r²SCAN+rVV10 gives AlMe2(OiPr) adsorbed on bare Cu(111) (coverage 0.67 per nm², intact) a net Bader charge on the adsorbate of 0.04 e and a work function change on adsorption of -0.46 eV.
rev-vdW-DF2 predicts that surface-bound CH₂CHCH on silicon-terminated TaSi₂(101̄2) has a net Bader charge on the adsorbate of -1.36 e, a work function change on adsorption (one adsorbate per 1.53 nm²) of -0.47 eV and a highest harmonic wavenumber of the adsorbate of 3055 cm-1.
r²SCAN+rVV10 predicts that atomic S/W(110), clean surface (coverage 0.88 per nm²) has a net Bader charge on the adsorbate of -0.91 e, a work function change on adsorption of -0.03 eV and a magnitude of the adsorbate's Hirshfeld spin moment of 0.00 μB.
rev-vdW-DF2 predicts that CCHCHCHCC adsorbed on the TiSi₂ (131) facet terminated by silicon and titanium (C54 structure, a axis shortest, c axis longest) has a net Bader charge on the adsorbate of -3.94 e, a work function change on adsorption (one adsorbate per 1.11 nm²) of -0.09 eV and a highest harmonic wavenumber of the adsorbate of 3081 cm-1.
r²SCAN+rVV10 gives Hf(OiPr)4 adsorbed on Mo(110), with half a layer of O in threefold hollows (2×1) (coverage 0.55 per nm², intact) a net Bader charge on the adsorbate of 0.14 e and a work function change on adsorption of -0.82 eV.
rev-vdW-DF2 predicts that SiCl adsorbed on NiSi(111) exposing both Ni and Si atoms has a net Bader charge on the adsorbate of -0.08 e, a work function change on adsorption (one adsorbate per 1.16 nm²) of 0.21 eV and a highest harmonic wavenumber of the adsorbate of 492 cm-1.
r²SCAN+rVV10 predicts that HCHO adsorbed on Ru(0001), with a full layer of H in fcc hollows (coverage 0.99 per nm², intact) (remark: at best metastable, as a reacted form is lower in r2SCAN+rVV10) has a net Bader charge on the adsorbate of 0.00 e and a work function change on adsorption of -0.47 eV.
rev-vdW-DF2 gives SiCl2F adsorbed on Ru/Si-terminated CsCl-type RuSi(110) a net Bader charge on the adsorbate of -0.12 e, a work function change on adsorption (one adsorbate per 0.97 nm²) of 0.44 eV and a highest harmonic wavenumber of the adsorbate of 828 cm-1.
r²SCAN+rVV10 gives SiMe4 adsorbed on Ir(111), with a quarter layer of O in fcc hollows (2×2) (coverage 0.98 per nm², intact) a net Bader charge on the adsorbate of 0.16 e and a work function change on adsorption of -0.82 eV.
r²SCAN+rVV10 predicts that MeSH adsorbed on amorphous SiO2 with 2.1 OSiMe3 and 2.1 OH per nm² (coverage 0.69 per nm², intact) (remark: distant slab atoms move, so it may depend on the cell's size; one small patch, and a learned potential made the glass; the surface is metastable, as it has a lower form) has a net Bader charge on the adsorbate of 0.05 e and a vacuum level shift on adsorption of -0.14 eV.
rev-vdW-DF2 gives CH3CH(CH3)NCCH3 adsorbed on Si-terminated CoSi2(111) a net Bader charge on the adsorbate of -0.61 e, a work function change on adsorption (one adsorbate per 1.12 nm²) of -1.06 eV and a highest harmonic wavenumber of the adsorbate of 3025 cm-1.
r²SCAN+rVV10 predicts that a methanol molecule adsorbed on the clean (111) surface of Cu₂O (coverage 0.81 per nm², intact) has a net Bader charge on the adsorbate of 0.06 e and a vacuum level shift on adsorption of -0.56 eV.